Calculated properties

According to DFT-r2SCAN, glassy Ge37Se34Te29 (remark: a learned potential made the glass) has a static dielectric constant of 15.2.
At the DFT-r2SCAN level, glassy Ge29Se27As22S22 (remark: a learned potential made the glass) shows a static dielectric constant of 11.7.
At the DFT-r2SCAN level, glassy B2O3-BaO (molar ratio 49.3:50.7) (remark: a learned potential made the glass) shows a static dielectric constant of 8.35.
At the DFT-r2SCAN level, glassy Al0.74Si0.26O0.76N0.58 (remark: a learned potential made the glass) shows a static dielectric constant of 8.72.
At the DFT-r2SCAN level, amorphous Ga40In31Hf29 oxide (remark: a learned potential made the glass) shows a static dielectric constant of 15.6.
At the DFT-r2SCAN level, glassy In2O3-ZnO (43.8 mol% ZnO, balance In2O3) (remark: a learned potential made the glass) shows a static dielectric constant of 15.3.
At the DFT-r2SCAN level, glassy Ta2O5-HfO2 (molar ratio 50.4:49.6) (remark: a learned potential made the glass) shows a static dielectric constant of 16.8.
At the DFT-r2SCAN level, glassy HfO2-Al2O3-TiO2 (molar ratio 75.7:18.3:5.9) (remark: a learned potential made the glass) shows a static dielectric constant of 16.2.
At the DFT-r2SCAN level, glassy Lu2O3-doped La2O3 (23 mol% Lu2O3) (remark: a learned potential made the glass) shows a static dielectric constant of 22.5.
According to DFT-r2SCAN, glassy S73Sb12As8Ge7 (remark: a learned potential made the glass) has a static dielectric constant of 9.95.
At the DFT-r2SCAN level, glassy Hf0.61Zr0.23Mg0.16O1.6N0.16 (remark: a learned potential made the glass) shows a static dielectric constant of 18.8.
At the DFT-r2SCAN level, glassy Al0.55Si0.3La0.15O1.08N0.38 (remark: a learned potential made the glass) shows a static dielectric constant of 11.0.